Calculated properties

Q: What does PET-OMat-S (machine-learned potential) give for Ni9InSn2 (P4/mmm)?
A: The min. optical phonon freq. at Γ (imag. as negative) is 84.64 cm⁻¹.

Task: estimate the revTPSS result for trigonal CaPAsO6 (P312).
Answer: average volume per atom 11.0 Å3/atom